First-principles data

Crystal	Symmetry	Case	Theory	Remark	Net spin moment of the cell [μB]	Largest spin moment on one atom [μB]
zinc-blende SiGe	F-43m	neutral Si vacancy, 54-atom cell	r2SCAN+rVV10	doubtful	0.222	0.014
Hf2SnSiO8	I-4m2	substitutional Bi on the Sn site (BiSn), substituted fraction x = 1/4	DFT (LDA)	-	1	0.160